- CaRb2Te4Th (P2/m): GGA-PBEsol polycrystalline shear wave velocity 1.686 km/s, Debye temperature (elastic) 166.1 K
- ScIn3Ga2N6 (P3m1): HSE theoretical energy gap 1.77 eV